{"formula": "In₂GeSiO₇", "sg": "Cm, No. 8", "xc": "LDA", "remark": "doubtful: it includes the strain energy of another functional's geometry", "formation enthalpy [eV atom⁻¹]": -2.21}
{"formula": "Sn₅V₆La", "sg": "R3̄m, No. 166", "xc": "PBE", "net spin moment [μB per atom]": 0.00}
{"formula": "TiSnPb₂O₆", "sg": "Pmm2, No. 25", "xc": "PBE+U", "directional harmonic mean hole mass ⟨1/m_h*⟩⁻¹ [mₑ]": 0.641}
{"formula": "In2GaScTe6", "sg": "P-6m2", "xc": "MACE-MPA-0 (machine-learned potential)", "elastic tensor component C11 [GPa]": 42.71, "elastic tensor component C12 [GPa]": 48.80, "elastic tensor component C13 [GPa]": 21.31, "elastic tensor component C33 [GPa]": 67.66, "elastic tensor component C44 [GPa]": 4.24}
{"formula": "LiTa3O8", "sg": "Pmmn", "xc": "PBE", "average electron effective mass [mₑ]": 1.05}
{"formula": "wurtzite ZnTe", "sg": "P6₃mc, No. 186", "measured": "ZnTe (F-43m): shear modulus = 23.5 GPa; ZnTe (zincblende, F-43m): Young's modulus = 64 GPa (isotropic polycrystal average)", "xc": "MACE-MPA-0+D3(BJ) (machine-learned potential)", "Voigt–Reuss–Hill shear modulus [GPa]": 19.57, "Young's modulus (Voigt–Reuss–Hill average) [GPa]": 52.14, "elastic tensor component C11 [GPa]": 79.45, "elastic tensor component C12 [GPa]": 43.03, "elastic tensor component C13 [GPa]": 30.86, "elastic tensor component C33 [GPa]": 97.53}
{"formula": "Ta2Ti3Si", "sg": "P63/mmc", "xc": "PET-OMat-S (machine-learned potential)", "remark": "doubtful: it relaxed to a cell whose proportions differ from the given one's by over 8%", "B_0 [GPa]": 142}
{"formula": "CdGa2S4", "sg": "I-4", "measured": "density = 4.03 g/cm³ (defect chalcopyrite), a = 5.577, c = 10.08 Å (thiogallate)", "xc": "LDA", "volumetric mass density [g/cc]": 4.221, "average distance from each atom to its closest neighbor [Å]": 2.301, "cell length a [Å]": 5.439, "c lattice constant [Å]": 10.11, "average Ga-site bond length (4 nearest neighbors) [Å]": 2.269}
{"formula": "As₂Te₃", "case": "nanosheet, in-plane strain: +1.6%, biaxial", "xc": "PBE+D3", "total energy per atom referenced to zero strain [meV atom⁻¹]": 3.112, "average in-plane stress σ_2D (+ tensile, − compressive) [N/m]": 0.735}
{"formula": "TiTaO₄", "sg": "Cmmm, No. 65", "xc": "WC", "net spin moment [μB per atom]": 0.11}
{"formula": "CoTi₅Sb₂", "sg": "I4/mcm, No. 140", "case": "biaxially strained by -3% in the (100) plane", "xc": "PBE", "c lattice constant [Å]": 4.915, "volumetric mass density [g/cc]": 6.691, "average distance from each atom to its closest neighbor [Å]": 2.569, "minimum distance from Co to its nearest neighbors [Å]": 2.457, "maximum first-shell Co–neighbour separation r_max [Å]": 2.559, "ε_⊥ (normal to the (100) plane) [%]": 2.657}
{"formula": "Hg₂CdMgSe₄", "sg": "Pmm2, No. 25", "xc": "PET-MAD-S 1.6 (machine-learned potential)", "lowest optical-branch frequency at the BZ center (negative for an imaginary mode) [cm⁻¹]": 21.26}
{"formula": "Al₃B₅N₈", "sg": "Cm, No. 8", "case": "+2% strain along [100], no Poisson relaxation", "xc": "PBEsol+D3(BJ)", "remark": "doubtful", "directional harmonic mean hole mass ⟨1/m_h*⟩⁻¹ [mₑ]": 0.770}
{"formula": "h-ScN", "case": "starting from the wurtzite structure", "xc": "PBEsol", "E − E_rocksalt [meV atom⁻¹]": 146.6}
{"formula": "zincblende GaN", "xc": "PBE", "total energy per atom referenced to the wurtzite (B4) structure [meV atom⁻¹]": 5.21}
{"formula": "BiSbSeTe2", "case": "sheet", "xc": "PBE+rVV10L", "remark": "doubtful", "EA [eV]": 4.46}